Simulation summary

[DFT (PBEsol)] tetragonal SrZn2P2 (I4/mmm): G_Hill = 22.95 GPa, Young's modulus (Voigt–Reuss–Hill average) = 61.46 GPa, C11 = 153.6 GPa, C12 = 18.36 GPa, C13 = 32.74 GPa, C33 = 103.4 GPa
[vdW-DF-cx] rock-salt PbPo, neutral O at an interstitial site, 32-atom simulation cell, Po-rich chemical potentials (remark: doubtful: it includes the strain energy of another functional's geometry): formation energy E_f = -0.17 eV
[r2SCAN meta-GGA] trigonal Mg4Zn4S5Te3 (P3m1), S-site Br (site 3 of 5), 1/15 substitution: substitution energy E_sub = 1.38 eV
[vdW-DF-cx] NbMo2ReS8 (Imm2), neutral S vacancy (site 4 of 4), 24-atom cell, from the pure elements (remark: doubtful: it includes the strain energy of another functional's geometry): formation energy E_f = 3.64 eV